Formula; Space group; Case; Functional; Remark; Computed electronic band gap [eV]
C₇H₉NO₂S; P1, no. 1; P = 2 GPa; HSE06+D3; -; 4.97
HgPb₂SnS₄; C2/m, no. 12; -; PBEsol; doubtful: the gap is so narrow that the bands may be crossed or inverted; 0.04